Within DD-RSH-CAM, tungsten on the boron site in c-boron nitride is found to have a distance from the W atom to its nearest neighbour, N (charge +3) of 1.80 Å, a displacement of the W atom from the lattice site (charge +3) of 0.04 Å, a distance from the W atom to its nearest neighbour, N (charge +2) of 1.83 Å, a displacement of the W atom from the lattice site (charge +2) of 0.03 Å, a distance from the W atom to its nearest neighbour, N (charge +1) of 1.86 Å and a displacement of the W atom from the lattice site (charge +1) of 0.02 Å.
Tungsten on the scandium site in scandium aluminum nitride (ScAl7N8) in Cm (ordered phase of the alloy) was studied in r2SCAN, where its distance from the W atom to its nearest neighbour, N (charge +3) equals 1.86 Å, its displacement of the W atom from the lattice site (charge +3) equals 0.01 Å, its distance from the W atom to its nearest neighbour, N (charge +1) equals 1.97 Å and its displacement of the W atom from the lattice site (charge +1) equals 0.13 Å.
W on Y's site in YAl3N4 in Cm (an ordered alloy) was studied in HSE06, where its distance from the W atom to its nearest neighbour, N (charge 0) equals 1.94 Å and its displacement of the W atom from the lattice site (charge 0) equals 0.24 Å.